Calculated properties

crystal & system & method & remark & adsorption energy per adsorbate averaged over the adlayer, 4.3 per square nanometre, negative if bound [eV] \\
\hline
1,3-cyclohexadiene overlayer on ruthenium(10$\bar{1}$1) & 0.93 nm² cell, chd: 1,3-cyclohexadiene & rev-vdW-DF2 & not checked against measurements; a forced packing, past saturation & -1.11 \\